| Compound | Symmetry | System | Theory | Remark | Work function φ [eV] |
|---|---|---|---|---|---|
| Ag2 La1 Zn2 | - | (100)-oriented film, film thickness ~8 Å, plane indexed on the ordered lattice, Cu replacing the outermost Ag atoms | SOGGA | - | 3.45 |
| (110) Cu1 La1 Rh1 Y1 surface | F$\bar{4}$3m, no. 216 | film thickness 4.9 Å | DFT-r2SCAN | - | 2.61 |
| (010) Al1 Ga2 Ru3 surface | Cmmm, no. 65 | film thickness 12.7 Å | r2SCAN+SOC | - | 4.69 |
| (101) Ga1 Mg4 Sn1 surface | P4/mmm, no. 123 | film thickness 3.8 Å | DFT-PBEsol | - | 3.69 |
| L12 CrPt3 | Pm-3m | (311) surface, 7.0 Å film | DFT-r2SCAN | - | 5.16 |
| (110) Ge4 La2 Pd1 Rh1 surface | Amm2, no. 38 | film thickness 4.6 Å | DFT-HSE06 | - | 3.67 |
| (001) Au6 Hf2 Ru1 surface | C2/m, no. 12 | film thickness 12.4 Å | DFT-r2SCAN | - | 4.62 |
| Al1 Au5 | - | (10$\bar{1}$0)-oriented film, ~13 Å thick ({11-20} of the parent hexagonal lattice), outermost Au replaced by Hg | DFT-HSE06 | - | 4.45 |
| (10$\bar{1}$0) As3 Ca2 Pd6 surface | P$\bar{6}$2m, no. 189 | film thickness 18.9 Å | DFT-HSE06 | - | 3.79 |
| (010) Ru6 V5 Zn1 surface | Cmmm, no. 65 | film thickness 18.9 Å | DFT-r2SCAN | - | 4.87 |
| (100) Ag1 Ga2 Sc2 surface | P4/mbm, no. 127 | film thickness 13.4 Å | DFT-r2SCAN | - | 3.73 |
| (100) In2 Ir2 La1 surface | I4/mmm, no. 139 | film thickness 4.3 Å | BEEF-vdW | - | 3.99 |
| (100) Mg1 Pt2 Sn1 Sr1 surface | I$\bar{4}$m2, no. 119 | film thickness 4.3 Å | r2SCAN+D3(BJ)+SOC | - | 3.15 |
| MnSi2 | - | (001) film, about 15 Å thick, with Au for the outermost Si | HSEsol | doubtful | 4.85 |
| Mn5Fe2Ni3 | Cmmm | (110) surface, 6.9 Å film | DFT-PBEsol | doubtful | 4.32 |
| (100) La1 Se1 Sn1 surface | P4/nmm, no. 129 | film thickness 12.5 Å | DFT-PBEsol | - | 3.74 |
| Sc3Rh | Pnma | (010) surface, 12.6 Å film | DFT-r2SCAN | - | 2.99 |
| (100) Cu2 Nb1 surface | I4/mmm, no. 139 | film thickness 5.4 Å | DFT (LDA) | - | 4.61 |
| (10$\bar{1}$0) Au6 Ca2 Sb1 surface | P$\bar{3}$m1, no. 164 | film thickness 16.5 Å | DFT-HSE06 | - | 3.79 |
| CaCu2Ge | P63/mmc | (10-10) surface, 7.1 Å film | DFT (LDA) | - | 3.71 |
| (010) Cu1 Sn1 Zr1 surface | Pnma, no. 62 | film thickness 8.6 Å | OFR2 | - | 4.15 |
| (11$\bar{2}$0) Ag1 Ba1 Zn2 surface | R$\bar{3}$m, no. 166 | film thickness 6.7 Å | r2SCAN+SOC | - | 2.98 |
| B1 Pt2 | - | (10$\bar{1}$1)-oriented film, roughly 10 Å in thickness, outermost Pt sites occupied by Au | DFT-HSE06 | - | 5.18 |
| (101) Ge2 Ir1 Ti2 surface | P4/mnc, no. 128 | film thickness 9.6 Å | r2SCAN+SOC | - | 4.59 |